First-principles data

## cotunnite-type SrH2 (Pnma)
r²SCAN+rVV10 results
m*<sub>DOS</sub>,e: 1.63 m₀
electron effective mass in the lightest direction: 0.49 m₀
electron effective mass in the heaviest direction: 0.91 m₀
interband spacing to the next-higher band at the electron band edge: 0.14 eV
hole DOS mass: 3.61 m₀
hole effective mass in the lightest direction: 1.39 m₀

## K2AuScI6 (P4/mmm)
r²SCAN+rVV10 results
m*<sub>DOS</sub>,e: 0.28 m₀
electron effective mass in the lightest direction: 0.26 m₀
electron effective mass in the heaviest direction: 0.32 m₀
interband spacing to the next-higher band at the electron band edge: 0.85 eV
hole DOS mass: 1.16 m₀
hole effective mass in the lightest direction: 0.54 m₀

## tetragonal Cd<sub>2</sub>TeI<sub>2</sub> (I-4m2)
r²SCAN+rVV10 results
m*<sub>DOS</sub>,e: 0.20 m₀
electron effective mass in the lightest direction: 0.20 m₀
electron effective mass in the heaviest direction: 0.23 m₀
interband spacing to the next-higher band at the electron band edge: 1.83 eV
hole DOS mass: 1.97 m₀
hole effective mass in the lightest direction: 0.71 m₀

## tetragonal Bi<sub>2</sub>Zn<sub>5</sub>S<sub>8</sub> (P-4m2)
r²SCAN+rVV10 results
m*<sub>DOS</sub>,e: 1.27 m₀
electron effective mass in the lightest direction: 0.24 m₀
interband spacing to the next-higher band at the electron band edge: 0.28 eV
hole DOS mass: 4.38 m₀
hole effective mass in the lightest direction: 1.60 m₀
VB1–VB2 splitting at the VBM: 0.00 eV

## beta-HfNBr
r²SCAN results
m*<sub>DOS</sub>,e: 3.03 m₀
r2SCAN conduction-band effective mass in the lightest direction: 0.60 m₀
electron effective mass in the heaviest direction: 33 m₀
interband spacing to the next-higher band at the electron band edge: 1.28 eV
hole DOS mass: 1.36 m₀
hole effective mass in the lightest direction: 0.56 m₀

## orthorhombic CaYAlO<sub>4</sub> (Cmcm)
r²SCAN results
m*<sub>DOS</sub>,e: 0.56 m₀
electron effective mass in the lightest direction: 0.52 m₀
electron effective mass in the heaviest direction: 0.67 m₀
interband spacing to the next-higher band at the electron band edge: 1.79 eV
hole DOS mass: 3.20 m₀
hole effective mass in the lightest direction: 0.81 m₀

## Ag2TeI6 (P-31m)
r²SCAN+D4 results
m*<sub>DOS</sub>,e: 5.46 m₀
minimum interband spacing to the next-higher band over near-edge electron states: 0.00 eV
electron effective mass in the lightest direction: 0.54 m₀
electron effective mass in the heaviest direction: 0.84 m₀
interband spacing to the next-higher band at the electron band edge: 0.41 eV
hole DOS mass: 3.84 m₀

## monoclinic Li<sub>6</sub>Zr<sub>2</sub>O<sub>7</sub> (C2/c)
r²SCAN results
m*<sub>DOS</sub>,e: 1.93 m₀
electron effective mass in the lightest direction: 0.67 m₀
electron effective mass in the heaviest direction: 1.57 m₀
interband spacing to the next-higher band at the electron band edge: 0.00 eV
hole DOS mass: 2.62 m₀
hole effective mass in the lightest direction: 1.22 m₀

## orthorhombic Ba<sub>2</sub>InSbSe<sub>5</sub> (Cmc2<sub>1</sub>)
r²SCAN+rVV10 results
m*<sub>DOS</sub>,e: 0.27 m₀
electron effective mass in the lightest direction: 0.16 m₀
electron effective mass in the heaviest direction: 0.52 m₀
interband spacing to the next-higher band at the electron band edge: 0.29 eV
hole DOS mass: 1.21 m₀
hole effective mass in the lightest direction: 0.43 m₀

## cubic ZrIrBi (F-43m)
r²SCAN+rVV10 results
m*<sub>DOS</sub>,e: 0.11 m₀
electron effective mass in the lightest direction: 0.12 m₀
electron effective mass in the heaviest direction: 0.12 m₀
interband spacing to the next-higher band at the electron band edge: 2.50 eV
hole DOS mass: 1.77 m₀
hole effective mass in the lightest direction: 0.55 m₀

## rhombohedral Mn<sub>3</sub>GeTe<sub>4</sub> (R-3m)
r²SCAN+rVV10 results
m*<sub>DOS</sub>,e: 2.65 m₀
electron effective mass in the lightest direction: 0.71 m₀
electron effective mass in the heaviest direction: 4.89 m₀
interband spacing to the next-higher band at the electron band edge: 0.08 eV
hole DOS mass: 1.14 m₀
hole effective mass in the lightest direction: 0.36 m₀

## monoclinic CdSbSe<sub>2</sub>I (C2/m)
r²SCAN+rVV10 results
m*<sub>DOS</sub>,e: 0.783 m₀
electron effective mass in the lightest direction: 0.16 m₀
electron effective mass in the heaviest direction: 1.009 m₀
interband spacing to the next-higher band at the electron band edge: 0.68 eV
hole DOS mass: 1.91 m₀
hole effective mass in the lightest direction: 0.532 m₀

## demicheleite-(I) (BiSI) (Pnma)
r²SCAN+rVV10 results
m*<sub>DOS</sub>,e: 1.18 m₀
electron effective mass in the lightest direction: 0.24 m₀
electron effective mass in the heaviest direction: 1.41 m₀
interband spacing to the next-higher band at the electron band edge: 0.10 eV
hole DOS mass: 4.23 m₀
hole effective mass in the lightest direction: 0.90 m₀

## triclinic Hg<sub>2</sub>P<sub>2</sub>Se<sub>6</sub> (P-1)
r²SCAN results
m*<sub>DOS</sub>,e: 0.47 m₀
electron effective mass in the lightest direction: 0.18 m₀
electron effective mass in the heaviest direction: 0.90 m₀
interband spacing to the next-higher band at the electron band edge: 0.56 eV
hole DOS mass: 1.38 m₀
hole effective mass in the lightest direction: 0.30 m₀

## triclinic LuInGa<sub>2</sub>O<sub>6</sub> (P-1)
r²SCAN results
m*<sub>DOS</sub>,e: 0.29 m₀
electron effective mass in the lightest direction: 0.28 m₀
electron effective mass in the heaviest direction: 0.31 m₀
interband spacing to the next-higher band at the electron band edge: 3.28 eV
hole DOS mass: 5.45 m₀
hole effective mass in the lightest direction: 1.84 m₀

## orthorhombic LiCa<sub>2</sub>AgAs<sub>2</sub> (Pmc2<sub>1</sub>)
r²SCAN results
m*<sub>DOS</sub>,e: 0.60 m₀
electron effective mass in the lightest direction: 0.32 m₀
electron effective mass in the heaviest direction: 1.23 m₀
interband spacing to the next-higher band at the electron band edge: 0.74 eV
hole DOS mass: 0.38 m₀
hole effective mass in the lightest direction: 0.14 m₀